Calculated properties

[r²SCAN+rVV10] Pb2SnSeTe2 (space group Imm2): harmonic average of the effective mass of holes over crystal directions = 0.074 m_e
[HLE16] ordered K0.5Na1.5S (space group P-4m2) (remark: doubtful): harmonic average of the effective mass of holes over crystal directions = 6.526 m_e
[HLE17] Bi2Sb2SeTe5 (space group C2/m): harmonic average of the effective mass of holes over crystal directions = 0.206 m_e
[PBEsol] NaAgN2O6 (space group R-3) (remark: doubtful): harmonic average of the effective mass of holes over crystal directions = 4.745 m_e
[r²SCAN] Li2BaSe2 (space group I4/mmm): harmonic average of the effective mass of holes over crystal directions = 0.652 m_e
[WC] Zn2PCl2 (space group C2/m): harmonic average of the effective mass of holes over crystal directions = 0.655 m_e
[MS1] YHgO6I (space group P312): harmonic average of the effective mass of holes over crystal directions = 2.340 m_e
[OFR2] Ra2MgF6 (space group I4/mmm) (remark: doubtful): harmonic average of the effective mass of holes over crystal directions = 3.211 m_e
[PBEsol] Cs2RbInF6 (space group R-3) (remark: doubtful): harmonic average of the effective mass of holes over crystal directions = 2.328 m_e
[vdW-DF-cx] Mg2CdZn2Se5 (space group R3m): harmonic average of the effective mass of holes over crystal directions = 0.400 m_e
[r²SCAN+D3(BJ)] ZrSeS4 (space group P2/m): harmonic average of the effective mass of holes over crystal directions = 0.223 m_e
[r²SCAN] LiCa2AlO4 (space group I-42m) (remark: doubtful): harmonic average of the effective mass of holes over crystal directions = 6.386 m_e